DFT results

Formula & Space group & Case & Method & Quadrupole coupling constant C$_{Q}$(²⁷Al) [MHz] & net unpaired spin inside the atomic Voronoi polyhedron [electrons] \\
\hline
α-Al2O3 & R-3c & C on O's site next to Si on Al's site, charge +2, spin 1/2, about C1 symmetry, nucleus: Al with 6 O at 1.83 to 2.01 Å, 2.95 Å from the atom with the most spin & DD-PBE0 on HSE06 geometries & 5.83 & 0.006 \\
wurtzite AlN & P63mc & C on N's site next to Zr on Al's site, charge -1, spin 1/2, about Cs symmetry, nucleus: Al with 1 C at 1.91 Å and 3 N at 1.91 to 1.93 Å, 3.29 Å from the atom with the most spin & DD-PBE0 on HSE06 geometries & -9.34 & 0.010 \\